crystal & space group & method & result \\
\hline
NaZn$_{3}$(H$_{2}$AsO$_{4}$)(AsO$_{4}$)$_{2}$ & C2/c & r2SCAN with spin–orbit coupling & valence spin splitting 0.00 meV; valence spin splitting coefficient α 0.00 eV Å; conduction spin splitting 0.00 meV; conduction spin splitting coefficient α 0.00 eV Å \\
BaZnSi & P-6m2 & r²SCAN & permittivity at 633 nm (ε1) 0.40; permittivity at 633 nm (ε2) 11 \\
Ba2Mn2O5 & Imma & r2SCAN+U & magnetic moment 0.89 μB per atom \\
Cu$_{2}$FeAlO$_{4}$ & P-3m1 & r2SCAN+U & nearest neighbours (Cu–O) 1.83 Å; nearest neighbours (Al–O) 1.94 Å; nearest neighbours (Fe–O) 2.01 Å \\
Ag2Cu2NpS4 & C2/m & r2SCAN shifted to the HSE06 gap & calculated onset above band gap 0.37 eV; onset of direct absorption at 10 per μm 2.01 eV; direct absorption at 589 nm 11 per μm; efficiency of an ideal solar cell 0.5 μm thick by direct absorption 24.0 % \\
CoIrZn6 & Pmm2 & r²SCAN & nearest neighbours (Zn–Zn) 2.53 Å; nearest neighbours (Co–Zn) 2.54 Å; nearest neighbours (Ir–Zn) 2.61 Å \\
TlH$_{2}$PO$_{3}$ & Pna2$_{1}$ & r²SCAN & bulk modulus 13 GPa \\
SrAl$_{2}$(PO$_{4}$)$_{2}$F$_{2}$ & P2$_{1}$2$_{1}$2$_{1}$ & HSE06 & calculated least direct gap 7.52 eV; calculated band gap with spin-orbit coupling 7.49 eV \\